Within r2SCAN+rVV10 shifted to the HSE06 gap, monoclinic Rb<sub>3</sub>Y<sub>2</sub>SbTe<sub>6</sub> [C2/m, #12] is found to have a refractive index n (λ → ∞) of 2.74, an electronic contribution to the dielectric constant of 7.52, a refractive index at 589 nm of 3.25, a double refraction at long wavelengths of 0.260, a birefringence (λ = 589 nm) of 0.551 and an energy at which direct absorption first reaches 1 per micrometre of 2.58 eV.